Calculated properties

Formula  Symmetry  System  Functional  Remark  Result
PbBiGaTe4  I-4m2  -  r²SCAN  -  ΔE_f -0.1 eV atom⁻¹
PdNiGe2  P4mm  -  MACE-MPA-0 (machine-learned potential)  -  bulk modulus B 107 GPa
Co2PF  R3m  -  r2SCAN+rVV10  -  largest single-site spin moment (m_max) 2.073 μB
Ta2Nb2ZrWN6  P-6  -  PBE  -  ΔE_f -1.1 eV atom⁻¹
GeSi2N4  P21/m  -  HSE06@PBE  -  calculated E_gap 5.2 eV
Cs2SiCl2F4  I4/mmm  -0.5% isotropic strain within the (110) plane  r²SCAN  -  V/N 22 Å^3/atom
ordered Si0.25Ge0.75O2  Immm  -2% isotropic strain within the (001) plane  PBE  -  unit-cell parameter a 5.596 angstrom; b 6.119 angstrom; lattice parameter c 6.304 angstrom; density 5.754 g/cc; average nearest-neighbor distance 1.819 angstrom; minimum first-shell distance around O 1.786 angstrom
NbVO5  Cm  strained +4.5% in shear between [010] and [100]  PBE  -  electron effective mass m* 1.58 m₀
SrCaTa2O6  I-42m  +3% isotropic strain within the (110) plane  r²SCAN  -  V/N 13 Å^3/atom
NbWAl10  P312  +1% biaxial strain in the (0001) plane  r²SCAN  -  strain-induced change in total energy 2.641 meV atom⁻¹; average in-plane stress (σ_xx + σ_yy)/2 (tensile > 0) 2.651 GPa
FeCo2CSn  P4/mmm  -  PBE  -  V/N 11 Å^3/atom
BaFe2ZrO6  R3  -  CHGNet 0.3.0 (machine-learned potential)  -  bulk modulus B 110 GPa
NaCrO2  C2/m  biaxially strained by +3% in the (001) plane, cell otherwise fixed  mBJ  -  magnetic moment 0.0 Bohr magnetons per atom
PtSiCSn  P3m1  lattice fixed to that of PbSiCSn  rVV10  doubtful: a control may not isolate what it is meant to, or may not be quite as described  average nearest-neighbor distance 2.176 angstrom; mean first-shell distance ⟨R⟩ for the Pt site 3.019 angstrom
ScTeCl  -  sheet  LDA  -  ionisation energy 7.1 eV
CsRbZrBr3I3  C2  -  PBE  -  V/N 42 Å^3/atom